Au4AgAl (C2/m, #12) / r²SCAN / mean distance from the Al site to its 12 nearest neighbours: 2.881 Å
Cs2Ag2NiPdSe4 (Pmm2) / HSE06 / calculated smallest direct gap: 0.586 eV / hole mass (harmonic mean over directions): 0.627 m_e